According to HSE06, a complex of C on the O site and La on the Zr site in monoclinic ZrO2 (charge 0, spin 1/2, on the O site with 4 Zr at a mean 2.21 Å, about C1 symmetry, nucleus: O with 3 Zr at 2.03 to 2.16 Å, 4.55 Å from the atom with the most spin) has a p-orbital spin population in the atom's PAW sphere of 0.011 electrons. At the ωB97X-D3(BJ) level, gaseous SiI2(CH3)(N(CH3)2) shows a net dipole moment of 2.74 D. At the r²SCAN level, a freestanding [110]-oriented nanowire, 0.44 nm in diameter, of RhSi [P213] (8 atoms per repeat, as Rh4Si4) (remark: partly reconstructed from the ideal cut; magnetic here, unlike the bulk, perhaps spuriously; another spin state competes; another spin state is nearly tied, and may conduct very differently) shows a N(EF) of 0.554 states/(eV atom). According to ωB97M-V/C-PCM//B3LYP-D4, Si-C oxidation in Si(OH)F2-CH2SiH3 (SiC or SiCO cluster model) by H2SO5, aqueous (3 further explicit waters, etchant at 1 mol/L, its parts already together, multistep oxidation) (remark: this method missed its lab check) has a Gibbs free energy of association of the separated reactants into the reactant complex at 25 °C of 18.8 kJ/mol, a G_rel of the intermediate (adduct, 25 °C, separated reactants as reference) of 78.6 kJ/mol and a ΔG of the product complex vs. separated reactants (25 °C) of -304.2 kJ/mol. According to r²SCAN-D4//ωB97X-D3(BJ), Sb(N(CH3)2)3 + CH3 → Sb(CH3NCH2)(N(CH3)2)2 + CH4 in the gas phase (remark: the same calculation in ωB97M-V missed its lab check on activation energies) has a H(TS) − H(separated reactants) at 298 K on the doublet (S = 1/2) surface of 14.9 kJ/mol. According to r²SCAN on r²SCAN+rVV10 geometries, an O atom (in C4H10O3P; bonded to H and P) of reacted BuPO3H2 (split into C4H10O3P (on Ti) and H (on Ti)) on bare TiN(100) (coverage 0.56 per nm²) (remark: other products may be lower; the hole is probably overscreened in this small cell) has a Bader charge of O with the core hole (hole charge included) of -0.86 e and a ΔN_Bader of the adsorbate (core-hole state minus ground state, overestimates charge transfer) of 0.38. At the ωB97M-V/C-PCM//B3LYP-D4 with no outer waters level, the aqueous-phase reaction [Pd(C2H7NO)(H2O)2]²⁺ + C2H7NO → [Pd(C2H7NO)2]²⁺ + 2 H2O (ligand, in any protonation state: ethanolamine) (remark: the same calculation in ωB97M-V/SMD missed its lab check) shows a log K for binding at 25 °C of 17.1. At the RPBE//r²SCAN+rVV10 level, the etch step *Al + *OH + HBr(g) → *Al-Br + H2O(g) (HBr turning OH into H2O) on hydroxylated α-Al2O3(0001), with 5.1 terminal OH and 5.1 bridging OH per nm² (1.37 nm² cell) (remark: not checked against measurements; other bonds change too) shows an energy of the separated products relative to the separated reactants of 0.10 eV and an E(adsorbed products) − E(separated reactants) of -0.21 eV.